r2SCAN run on ScPdAuIn in F-43m finished: number of electrons in occupied 5s states per In atom = 1.2, EF-referenced center of mass of the occupied In 5s partial DOS = -6.36 eV, number of electrons in occupied 5p states per In atom = 2.6, EF-referenced center of mass of the occupied In 5p partial DOS = -3.25 eV
r2SCAN+rVV10 run on TiCrMn2Te6 in R3 finished: ΔHf = -0.5 eV/atom
r2SCAN run on PtTe in Cmcm finished: interband ε2 at 0.5 eV = 48, interband ε2 at 0.75 eV = 37, interband ε2 at 1 eV = 24, interband ε2 at 1.25 eV = 19, interband ε2 at 1.5 eV = 17, interband ε2 at 2 eV = 12
r2SCAN run on BeTmRbS3 in Cmcm finished: CBM effective mass = 0.62 m0
r2SCAN run on AlNi12Cr3 in P4/mmm finished: magnetization M = 0.4 μB/atom
r2SCAN run on InPtTi2 in P4/mmm finished: unscreened Drude plasma frequency ħω_p = 4.46 eV, minimum principal-axis bare plasma energy ħω_p,min = 3.42 eV, ħω of the lowest plasmon = 13.13 eV, −ε′/ε″ (633 nm) = 0.00, solar-weighted absorptance of an optically thick sample = 43 %, visible light transmittance of a 10 nm film = 29 %
r2SCAN+rVV10 run on PtPdS4 in C2/m finished: elastic modulus c46 = -6.4 GPa
r2SCAN run on ZnNaK2B5O10 in C2/c finished: number of electrons in occupied 3p states per K atom = 6.0, occupied K 3p band center relative to the valence band maximum = -11.40 eV, number of electrons in occupied 3d states per Zn atom = 9.9, occupied Zn 3d band center relative to the valence band maximum = -3.55 eV, number of electrons in occupied 2p states per B atom = 1.1, occupied B 2p band center relative to the valence band maximum = -4.86 eV
r2SCAN run on In2Rh2Zr in P-3m1 finished: bulk elastic modulus = 137 GPa
r2SCAN+U run on VP4O12 in P21 finished: bulk elastic modulus = 30 GPa
r2SCAN+rVV10 run on KTlBr2 in P4/mmm finished: ΔHf = -1.5 eV/atom
r2SCAN run on InPd3Sr4 in Pmm2 finished: main component Vzz of the EFG tensor at In = 8.73 ×10²¹ V/m², η of the EFG at In = 0.24, magnitude of e²qQ/h at the In site = 163 MHz, highest nuclear quadrupole resonance frequency of indium = 27.0 MHz